Computed values

When the Σ67 (337)[1-10] symmetric tilt grain boundary in fluorite NiSi2 is calculated with DFT-r2SCAN (remark: not checked against measurements; a lower structure may exist; may depend on the cell's size), the interfacial energy of the grain boundary is 0.774 J/m² and the interfacial excess volume per unit area is 0.17 Å. When a Mo atom (bonded to 6 C) of intact adsorbed Mo(CO)6 on bare cubic TaN(100), distorted (coverage 0.65 per nm²) is calculated with r2SCAN ΔSCF on r2SCAN+rVV10 geometries (remark: its lab check passed, but had no case like this; the thin slab distorts; the surface is metastable, as it has a lower form; the slab is probably too thin, so it may be 0.4 eV off; its calibration, in a metal, may not carry over; less sure for a transition metal in a compound), the Mo 3d5/2 core-level binding energy (CLBE, Fermi-level reference, aligned to one measured peak) is 228.13 eV.